DFT results

Within rev-vdW-DF2//r2SCAN+rVV10, the reaction Cl(g) → Cl(surface) on Mo(110) surface carrying 4.8 adsorbed chlorine atoms per nm², with no termination before adsorption (0.84 nm² cell) (remark: r2SCAN+rVV10 missed its lab check) is found to have a mean ΔE$_{rxn}$ from zero up to this coverage of -4.42 eV.
The reaction OH(surface) + HCl(g) → Cl(surface) + H2O(g) on hydroxylated m-HfO$_{2}$ (001) surface, bridging OH density 7.6 nm⁻², following replacement of 7.6 OH nm⁻² by Cl (1.05 nm² cell) was studied in RPBE//r2SCAN+rVV10 (remark: not checked against measurements), where its mean ΔE$_{rxn}$ from zero up to this coverage equals 0.29 eV and its mean energy change of the reaction on going from 5.7 nm⁻² to this coverage equals 0.97 eV.
Within RPBE//r2SCAN+rVV10, the reaction H2O(g) → O(surface) + H2(g) on Cu(100) surface carrying 11.8 adsorbed oxygen atoms per nm², with no termination before adsorption (1.01 nm² cell) (remark: r2SCAN+rVV10 missed its lab check; a rebuilt layer, which a real surface needn't reach) is found to have a mean ΔE$_{rxn}$ from zero up to this coverage of 1.32 eV.
The reaction OH(surface) + 1/2 F2(g) → F(surface) + 1/2 O2(g) + 1/2 H2(g) on (0001) surface of β-Si$_{3}$N$_{4}$ bearing 6.0 OH and 6.0 NH per nm², after 6.0 OH per nm² were replaced by F (1.50 nm² cell) was studied in RPBE//r2SCAN+rVV10 (remark: not checked against measurements; the starting surface has a lower form), where its mean ΔE$_{rxn}$ from zero up to this coverage equals -0.80 eV.
Within RPA@PBEsol//r2SCAN+rVV10, the reaction HBr(g) → HBr(surface, split or whole) on initially bare MgO(100) surface at HBr coverage of 5.7 nm⁻² (1.41 nm² cell) (remark: not checked against measurements; a rebuilt layer, which a real surface needn't reach) is found to have a mean ΔE$_{rxn}$ from zero up to this coverage of -1.15 eV.
Within r2SCAN+rVV10, the reaction HCl(g) → HCl(surface, split or whole) on a-SiO$_{2}$ with free OH groups (restructured, HCl uptake of 2.8 molecules nm⁻²) (1.45 nm² cell) (remark: not checked against measurements; a rebuilt layer, which a real surface needn't reach; its edge-sharing tetrahedra may be unusually reactive; one patch of a glass that a learned potential made) is found to have a mean ΔE$_{rxn}$ from zero up to this coverage of -1.07 eV and a mean energy change of the reaction on going from 1.4 nm⁻² to this coverage of -0.72 eV.
Within rev-vdW-DF2//r2SCAN+rVV10, the reaction O(surface) + 2 HCl(g) → 2 Cl(surface) + H2O(g) on RuO$_{2}$(110) from a bare start, with 3.4 O per nm² substituted, each by 2 Cl (1.18 nm² cell) (remark: not checked against measurements; its electronic state is in doubt) is found to have a mean ΔE$_{rxn}$ from zero up to this coverage of -2.11 eV and a mean energy change of the reaction on going from 0.9 nm⁻² to this coverage of -2.04 eV.
The reaction H(surface) + HCl(g) → Cl(surface) + H2(g) on H-passivated Si(111) (one H per top Si atom) in which 2.6 H/nm² have been swapped for Cl (1.15 nm² cell) was studied in RPBE//r2SCAN+rVV10 (remark: r2SCAN+rVV10 missed its lab check on metals), where its mean ΔE$_{rxn}$ from zero up to this coverage equals -0.64 eV and its mean energy change of the reaction on going from 0.9 nm⁻² to this coverage equals -0.63 eV.
Within rev-vdW-DF2//r2SCAN+rVV10, the reaction H(g) → H(surface) on initially bare NiSi(010), in the setting Pnma, whose b is the shortest axis, after adsorbing 0.9 H per nm² (1.13 nm² cell) (remark: not checked against measurements; the starting surface has a lower form) is found to have a mean ΔE$_{rxn}$ from zero up to this coverage of -2.96 eV.
The reaction N(surface) + 3/2 Cl2(g) → 3 Cl(surface) + 1/2 N2(g) on initially bare AlN(10-10), after replacing 4.3 N per nm² by 3 Cl each (0.93 nm² cell) was studied in rev-vdW-DF2//r2SCAN+rVV10 (remark: not checked against measurements; a rebuilt layer, which a real surface needn't reach), where its mean ΔE$_{rxn}$ from zero up to this coverage equals -5.16 eV.
Within r2SCAN+rVV10, the reaction Cl(surface) + HF(g) → F(surface) + HCl(g) on Si$_{0.5}$Ge$_{0.5}$(100)-(2×1) with one Cl per dimer atom, after substituting F for 0.8 Cl per nm² (1.23 nm² cell) (remark: this method missed its lab check on metals; one random arrangement of the alloy) is found to have a mean ΔE$_{rxn}$ from zero up to this coverage of -0.17 eV.
Within r2SCAN+rVV10, the reaction S(g) → S(surface) on Ni(100) surface carrying 8.3 adsorbed sulfur atoms per nm², with no termination before adsorption (0.96 nm² cell) (remark: this method missed its lab check) is found to have a mean ΔE$_{rxn}$ from zero up to this coverage of -5.73 eV.